Computed values

Task: estimate the DFT-PBEsol result for monoclinic MgCd₂ZnSe₄ (Cm, no. 8).
Answer: mean distance d_avg of the 4 nearest atoms from the Se site 2.576 Å